compound	symmetry	system	functional	remark	volume [Å³ per atom]
Co$_2$CuAl$_4$	C2/m	-	HSEsol	doubtful	13.6
YCu$_2$AlGa	I4mm	P = 15 GPa	SevenNet-l3i5 (machine-learned potential)	-	15.2
RuPd$_5$	C2/m	-	PBEsol	-	14.3
BiTeSe$_3$	P2$_1$/m	P = 2 GPa	r2SCAN	-	29.9
Y2ScGaN4	I-4m2	-	r2SCAN	-	12.8
V$_6$Ni$_3$Pt	Amm2	P = 8 GPa	PBEsol	-	11.9
Na$_2$Ta$_2$Se$_3$S	P3m1	-	LDA	-	18.6
barium hexafluorotitanate (BaTiF$_6$)	R$\bar{3}$m	-	SevenNet-0 (machine-learned potential)	-	15.1